Computed values

r²SCAN+rVV10 on rescaled r²SCAN geometries run on tantalum monocarbide (TaC) in Fm3̄m, #225, I at a vacancy trap on the C sublattice, I coordinated by 6 Ta and 12 C (remark: not checked against measurements; the small cell strains the interstitial, raising its energy; the small cell strains the trapped impurity, raising its energy) finished: binding energy of interstitial iodine to the vacancy excluding ZPE (positive for attraction) = 5.45 eV, Eb(I–vacancy) for interstitial I (positive = bound, incl. r²SCAN ZPE) = 5.44 eV